We ran DFT (PBEsol) on the sphalerite-type CdSe(110) surface (6.4 Å thick film) and found that its specific surface energy is 0.4 J m-2.